Task: estimate the Stillinger-Weber (force field) result for tetragonal Hg₅S₂Se₃ (I4̄m2, no. 119).
Answer: G_VRH 20.73 GPa, Young's modulus E in the Hill approximation 55.52 GPa, second-order elastic constant C11 88.05 GPa, second-order elastic constant C12 37.83 GPa, second-order elastic constant C13 47.26 GPa and second-order elastic constant C33 78.18 GPa

Task: estimate the rigid-ion Morse (force field) result for triclinic Al₄SrBaO₈ (P1, no. 1).
Answer: G_VRH 35.63 GPa, Young's modulus E in the Hill approximation 90.69 GPa, highest Γ-point phonon frequency of the simulation cell 877.9 1/cm, polycrystalline Poisson's ratio ν (Hill average) 0.273, polycrystalline longitudinal sound velocity 5.381 km/s and speed of sound (shear waves, polycrystal) 3.009 km/s

Q: What does SevenNet-0+D3(BJ) (machine-learned potential) give for tetragonal In₄LiF₅ (I4/m, no. 87)?
A: The G_VRH is 9.10 GPa, the Young's modulus E in the Hill approximation is 25.41 GPa, the second-order elastic constant C11 is 55.93 GPa, the second-order elastic constant C12 is 25.79 GPa, the second-order elastic constant C13 is 35.70 GPa and the second-order elastic constant C33 is 69.27 GPa.

Q: What does LDA give for tetragonal Al₄PAs₂Sb (P4̄m2, no. 115)?
A: The G_VRH is 38.83 GPa, the Young's modulus E in the Hill approximation is 99.05 GPa, the second-order elastic constant C11 is 134.3 GPa, the second-order elastic constant C12 is 31.74 GPa and the second-order elastic constant C13 is 55.90 GPa.

Q: What does SevenNet-0 (machine-learned potential) give for orthorhombic Al₃RhWTi (Amm2, no. 38)?
A: The G_VRH is 29.11 GPa, the Young's modulus E in the Hill approximation is 82.48 GPa, the polycrystalline Poisson's ratio ν (Hill average) is 0.417, the polycrystalline longitudinal sound velocity is 5.191 km/s, the speed of sound (shear waves, polycrystal) is 1.963 km/s and the Debye temperature from elastic constants is 267.5 K.

Task: estimate the MACE-MPA-0 (machine-learned potential) result for rhombohedral InScK₂Cl₆ (R3̄, no. 148).
Answer: G_VRH 6.05 GPa, Young's modulus E in the Hill approximation 16.04 GPa, second-order elastic constant C11 29.38 GPa, second-order elastic constant C12 15.54 GPa, second-order elastic constant C13 9.66 GPa and second-order elastic constant C33 17.04 GPa

Task: estimate the PET-OMat-S (machine-learned potential) result for orthorhombic In₃Zr₅ (Cmmm, no. 65).
Answer: G_VRH 26.06 GPa, Young's modulus E in the Hill approximation 71.16 GPa, polycrystalline Poisson's ratio ν (Hill average) 0.365, polycrystalline longitudinal sound velocity 4.071 km/s, speed of sound (shear waves, polycrystal) 1.877 km/s and Debye temperature from elastic constants 223.1 K

Q: What does SevenNet-l3i5 (machine-learned potential) give for tetragonal K₂SeCl₄ (I4/mmm, no. 139)?
A: The G_VRH is 5.38 GPa, the Young's modulus E in the Hill approximation is 13.79 GPa, the second-order elastic constant C11 is 23.72 GPa, the second-order elastic constant C12 is 4.24 GPa, the second-order elastic constant C13 is 4.85 GPa and the second-order elastic constant C33 is 19.42 GPa.

Q: What does PET-OMat-S (machine-learned potential) give for hexagonal Na₂SeS (P6₃mc, no. 186)?
A: The G_VRH is 12.39 GPa, the Young's modulus E in the Hill approximation is 31.55 GPa, the highest Γ-point phonon frequency of the simulation cell is 337.1 1/cm, the ΔH_mix relative to NaSe (P63/mmc) and NaS (P63/mmc) is 12.52 meV per atom, the polycrystalline Poisson's ratio ν (Hill average) is 0.274 and the polycrystalline longitudinal sound velocity is 3.851 km/s.

Task: estimate the PBEsol result for trigonal AlIn₂As₂Sb (P3m1, no. 156).
Answer: G_VRH 25.79 GPa, Young's modulus E in the Hill approximation 66.70 GPa, second-order elastic constant C11 90.55 GPa, second-order elastic constant C12 36.67 GPa, second-order elastic constant C13 31.36 GPa and second-order elastic constant C33 103.7 GPa

Task: estimate the PET-OMAD-S (machine-learned potential) result for monoclinic WCa₂Se₅ (C2, no. 5).
Answer: G_VRH 7.48 GPa, Young's modulus E in the Hill approximation 20.30 GPa, polycrystalline Poisson's ratio ν (Hill average) 0.358, polycrystalline longitudinal sound velocity 2.671 km/s, speed of sound (shear waves, polycrystal) 1.256 km/s and Debye temperature from elastic constants 137.2 K

Q: What does PET-OMAD-S (machine-learned potential) give for rhombohedral PbSn₂Ir₃ (R32, no. 155)?
A: The G_VRH is 45.06 GPa, the Young's modulus E in the Hill approximation is 123.2 GPa, the highest Γ-point phonon frequency of the simulation cell is 193.0 1/cm, the ΔH_mix relative to IrSn (P63/mmc) and IrPb (P63/mmc) is 5.549 meV per atom, the polycrystalline Poisson's ratio ν (Hill average) is 0.367 and the polycrystalline longitudinal sound velocity is 3.859 km/s.

Q: What does MACE-MPA-0 (machine-learned potential) give for Ir4GeSi (P4/mmm)?
A: The G_VRH is 79.13 GPa, the Young's modulus E in the Hill approximation is 213.4 GPa, the second-order elastic constant C11 is 336.0 GPa, the second-order elastic constant C12 is 227.1 GPa, the second-order elastic constant C13 is 142.5 GPa and the second-order elastic constant C33 is 411.8 GPa.

Q: What does PET-OMat-S (machine-learned potential) give for Sr2PdSe (R-3m)?
A: The G_VRH is 19.77 GPa, the Young's modulus E in the Hill approximation is 49.81 GPa, the second-order elastic constant C11 is 59.13 GPa, the second-order elastic constant C12 is 18.72 GPa, the second-order elastic constant C13 is 24.40 GPa and the second-order elastic constant C33 is 57.53 GPa.

Task: estimate the rigid-ion Morse (force field) result for Sr3Ti2SnO9 (P-3m1).
Answer: G_VRH 93.84 GPa, Young's modulus E in the Hill approximation 236.4 GPa, second-order elastic constant C11 299.1 GPa, second-order elastic constant C12 102.7 GPa, second-order elastic constant C13 89.61 GPa and second-order elastic constant C33 312.3 GPa

Task: estimate the LDA result for monoclinic In₂SeS (P2/m, no. 10) (remark: doubtful: it relaxed to a cell whose proportions differ from the given one's by over 8%).
Answer: G_VRH 21.90 GPa, Young's modulus E in the Hill approximation 55.38 GPa, polycrystalline Poisson's ratio ν (Hill average) 0.264, polycrystalline longitudinal sound velocity 3.360 km/s and speed of sound (shear waves, polycrystal) 1.902 km/s

Task: estimate the PET-OMAD-S (machine-learned potential) result for tetragonal In₃PtLa (I4mm, no. 107) (remark: doubtful: it relaxed to a cell whose proportions differ from the given one's by over 8%).
Answer: G_VRH 28.09 GPa, Young's modulus E in the Hill approximation 74.53 GPa, second-order elastic constant C11 98.82 GPa, second-order elastic constant C12 62.55 GPa, second-order elastic constant C13 52.90 GPa and second-order elastic constant C33 110.1 GPa

Task: estimate the PET-OMAD-S (machine-learned potential) result for trigonal Al₂In₂AsSb₃ (P3m1, no. 156).
Answer: G_VRH 23.35 GPa, Young's modulus E in the Hill approximation 60.29 GPa, second-order elastic constant C11 80.48 GPa, second-order elastic constant C12 34.84 GPa, second-order elastic constant C13 26.63 GPa and second-order elastic constant C33 95.76 GPa

Q: What does HSE06 give for MnCoAl (P4/nmm) (remark: doubtful)?
A: The G_VRH is 48.44 GPa, the Young's modulus E in the Hill approximation is 119.7 GPa, the second-order elastic constant C11 is 166.3 GPa, the second-order elastic constant C12 is 44.37 GPa, the second-order elastic constant C13 is 64.56 GPa and the second-order elastic constant C33 is 68.35 GPa.

Task: estimate the PBEsol result for cubic LuBa₂PO₆ (Fm3̄m, no. 225).
Answer: G_VRH 102.7 GPa, Young's modulus E in the Hill approximation 256.4 GPa, second-order elastic constant C11 294.6 GPa, second-order elastic constant C12 107.7 GPa and second-order elastic constant C44 109.3 GPa

Task: estimate the rev-vdW-DF2 result for triclinic Bi₂Te₂SeS (P1̄, no. 2).
Answer: G_VRH 9.70 GPa, Young's modulus E in the Hill approximation 25.74 GPa, polycrystalline Poisson's ratio ν (Hill average) 0.328, polycrystalline longitudinal sound velocity 2.361 km/s, speed of sound (shear waves, polycrystal) 1.196 km/s and Debye temperature from elastic constants 125.7 K

Q: What does r²SCAN give for chalcopyrite GaCuS₂ (I4̄2d, no. 122)?
A: The G_VRH is 38.55 GPa, the Young's modulus E in the Hill approximation is 100.6 GPa, the second-order elastic constant C11 is 116.6 GPa, the second-order elastic constant C12 is 69.50 GPa, the second-order elastic constant C13 is 71.28 GPa and the second-order elastic constant C33 is 118.4 GPa.

Q: What does PET-OMat-S (machine-learned potential) give for tetragonal Rh₂IrYC (P4/mmm, no. 123)?
A: The G_VRH is 74.15 GPa, the Young's modulus E in the Hill approximation is 198.7 GPa, the second-order elastic constant C11 is 264.7 GPa, the second-order elastic constant C12 is 161.0 GPa, the second-order elastic constant C13 is 163.4 GPa and the second-order elastic constant C33 is 376.1 GPa.

Task: estimate the PET-OMat-S (machine-learned potential) result for orthorhombic CuIrMoV (Pmmm, no. 47).
Answer: G_VRH 108.9 GPa, Young's modulus E in the Hill approximation 281.3 GPa, polycrystalline Poisson's ratio ν (Hill average) 0.292, polycrystalline longitudinal sound velocity 5.522 km/s, speed of sound (shear waves, polycrystal) 2.993 km/s and Debye temperature from elastic constants 415.0 K

Task: estimate the PET-MAD-S 1.6 (machine-learned potential) result for monoclinic Pb₂Zn₂AsP₂Sb (C2, no. 5).
Answer: G_VRH 25.09 GPa, Young's modulus E in the Hill approximation 65.30 GPa, polycrystalline Poisson's ratio ν (Hill average) 0.301, polycrystalline longitudinal sound velocity 3.749 km/s, speed of sound (shear waves, polycrystal) 1.999 km/s and Debye temperature from elastic constants 222.8 K

Task: estimate the PET-MAD-S 1.6 (machine-learned potential) result for orthorhombic HgSr₂As₂ (Cmc2₁, no. 36).
Answer: G_VRH 23.06 GPa, Young's modulus E in the Hill approximation 58.05 GPa, highest Γ-point phonon frequency of the simulation cell 169.9 1/cm, polycrystalline Poisson's ratio ν (Hill average) 0.259, polycrystalline longitudinal sound velocity 3.422 km/s and speed of sound (shear waves, polycrystal) 1.953 km/s

Task: estimate the MACE-MPA-0 (machine-learned potential) result for tetragonal Zn₂Ga₂Mg (I4/mmm, no. 139).
Answer: G_VRH 10.58 GPa, Young's modulus E in the Hill approximation 29.66 GPa, second-order elastic constant C11 57.26 GPa, second-order elastic constant C12 46.98 GPa, second-order elastic constant C13 38.08 GPa and second-order elastic constant C33 97.77 GPa

Q: What does PBEsol give for GeSi5C6 (C222)?
A: The G_VRH is 180.3 GPa, the Young's modulus E in the Hill approximation is 422.8 GPa, the polycrystalline Poisson's ratio ν (Hill average) is 0.173, the empirically estimated Vickers hardness is 27.22 GPa and the polycrystalline longitudinal sound velocity is 11.06 km/s.

Q: What does PET-OMat-S (machine-learned potential) give for orthorhombic Ga₂Fe (Pmmm, no. 47)?
A: The G_VRH is 60.56 GPa, the Young's modulus E in the Hill approximation is 154.1 GPa, the highest Γ-point phonon frequency of the simulation cell is 312.0 1/cm, the polycrystalline Poisson's ratio ν (Hill average) is 0.272, the polycrystalline longitudinal sound velocity is 5.283 km/s and the speed of sound (shear waves, polycrystal) is 2.955 km/s.

Q: What does SevenNet-0 (machine-learned potential) give for monoclinic Al₃GaZn₂Ta₆ (C2, no. 5)?
A: The G_VRH is 25.09 GPa, the Young's modulus E in the Hill approximation is 71.24 GPa, the highest Γ-point phonon frequency of the simulation cell is 324.3 1/cm, the polycrystalline Poisson's ratio ν (Hill average) is 0.420, the polycrystalline longitudinal sound velocity is 3.978 km/s and the speed of sound (shear waves, polycrystal) is 1.480 km/s.

Task: estimate the MACE-MPA-0 (machine-learned potential) result for tetragonal ZnLa₂Mg (P4/mmm, no. 123).
Answer: G_VRH 20.81 GPa, Young's modulus E in the Hill approximation 53.04 GPa, second-order elastic constant C11 54.55 GPa, second-order elastic constant C12 31.73 GPa, second-order elastic constant C13 32.15 GPa and second-order elastic constant C33 51.82 GPa

Experiment gives CsBr (CsCl type, Pm-3m) a longitudinal speed of sound of 2.478 km/s (single crystal, 298 K, Hill average of single-crystal constants, ultrasonic pulse). Experiment gives CsBr (Pm-3m) a Young's modulus of 22 GPa and a Poisson's ratio of 0.27. Experiment gives CsBr (cubic, Pm-3m) a shear modulus of 8.8 GPa (293 K, polycrystal average from single-crystal data).
Task: estimate the r²SCAN result for rock-salt CsBr.
Answer: G_VRH 5.40 GPa, Young's modulus E in the Hill approximation 14.11 GPa, energy per atom referenced to the CsCl-type structure 5.43 meV per atom, polycrystalline Poisson's ratio ν (Hill average) 0.307 and polycrystalline longitudinal sound velocity 2.318 km/s